DFT results

- NiCo$_2$V (R$\bar{3}$m), (0001) facet: RPBE RPBE molecular adsorption energy of H$_2$S -0.25 eV
- Sc$_2$Te (Pnma), (001) facet: r2SCAN+rVV10 surface energy γ 1.1 J m⁻²
- KSnC$_2$O$_4$F (P2$_1$/c): HSE06 computed E$_g$^dir 3.82 eV
- Na2MgHfO4 (P2/m): QSGW with the vertex E$_g$ (QSGW with vertex corrections) 7.61 eV, minimum direct band gap from QSGW with vertex corrections 7.61 eV